Computed values

- otherwise H-terminated Si(001)-(2×1), reaction SiHCl3(g) → SiHCl2* + Cl* (dissociative adsorption; SiHCl2 goes to the Ge atom and Cl to the Si atom) at the two atoms of one dimer (bare Si and bare Ge), 2.36 nm² cell: transition-state theory on rev-vdW-DF2//r2SCAN+rVV10 (remark: r2SCAN+rVV10 missed its lab check on barriers) log k (base 10, s⁻¹) referenced to the adsorbed state, T = 800 °C 10.4, log k (base 10, s⁻¹) referenced to the adsorbed state, T = 1000 °C 10.6
- Si(001)-(2×1)-H surface with SB steps (rebonded), reaction GeH2(g) + H* → GeH3* (insertion in a surface bond) at a surface Si atom that is rebonded to a step, 4.73 nm² cell: transition-state theory on ωB97M-V//r2SCAN+rVV10 (remark: not checked against measurements) log k (base 10, s⁻¹) referenced to the adsorbed state, T = 1000 °C 11.1
- hydroxylated α-cristobalite SiO2(101) with 4.9 single silanols per nm², reaction O-Sn(NMe2)3* + OH → O-Sn(NMe2)2(OH)* + NMe2 (ligand's substitution by a radical; following O-H* + Sn(NMe2)4 → O-Sn(NMe2)3* + HNMe2; the grafted Sn is bonded to one O of the surface), 1.63 nm² cell: transition-state theory on rev-vdW-DF2//r2SCAN+rVV10 (remark: not checked against measurements; an electron probably moves on adsorption; the products lie above the transition state; the saddle may be that of another motion; the surface has already gained unpaired spins) log k (base 10, s⁻¹) referenced to the adsorbed state, T = 100 °C 8.3, log k (base 10, s⁻¹) referenced to the adsorbed state, T = 200 °C 9.2, log k (base 10, s⁻¹) referenced to the adsorbed state, T = 300 °C 9.8, log k (base 10, s⁻¹) referenced to the adsorbed state, T = 400 °C 10.2